Simulation summary

Crystal	Symmetry	Method	Remark	ΔH<sub>f</sub> [eV atom⁻¹]
In<sub>2</sub>ZnCu<sub>2</sub>Se<sub>5</sub>	Cm	DFT-LDA	doubtful: it includes the strain energy of another functional's geometry	-0.44
AlAgSiO<sub>4</sub>	I-4	optB86b-vdW	-	-2.44